DFT-r2SCAN gives Ga2Al4P3Sb3 [P-4m2] (P-4m2-ordered, unlike-pair fraction 44%) an energy relative to the P-4m2 order with 22% unlike pairs of 0.727 meV/atom.

PBEsol+D3 gives Hg3S2Se [P-4m2] (P-4m2-ordered, unlike-pair fraction 44%) (remark: doubtful: it includes the strain energy of another functional's geometry) an energy relative to the P-4m2 order with 22% unlike pairs of 0.877 meV/atom.